First-principles data

| crystal | symmetry | functional | result |
|---|---|---|---|
| Ba4Zn3Ga5 | P-6m2 | r²SCAN | density of states at the Fermi level 0.53 per eV per atom |
| S2Br2 | Aea2 | r2SCAN+rVV10 | E$_f$ -0.05 eV per atom |
| PdInBi | #216 | r²SCAN | N(E$_F$) with SOC 0.40 per eV per atom |
| La$_4$Zn | #139 | r²SCAN | reflectivity (450 nm) 67 %; reflectivity (550 nm) 63 %; reflectivity (633 nm) 62 %; reflectivity (650 nm) 63 % |
| Fr$_6$Cl$_5$ | #12 | r2SCAN+rVV10 | interstitial electron count per f.u. 0.28 |
| BaH$_4$I$_2$O$_{10}$·2H$_2$O | #15 | r²SCAN | conduction-band density-of-states effective mass 0.74 m_e; effective density of states for electrons at T = 300 K 1.6e+19 cm⁻³; energy separation to the next conduction band 0.70 eV; effective mass (holes) 22 m_e; hole DOS effective mass 17 m_e; N$_v$ at 300 K 1.8e+21 cm⁻³ |
| TiAlCa₂O₅ | Cc | HSE06 | max. abs. magnetic moment per Ti atom (within atomic spheres) 0.66 Bohr magnetons |
| TaFe | #221 | r²SCAN | V/N 14.3 Å3/atom |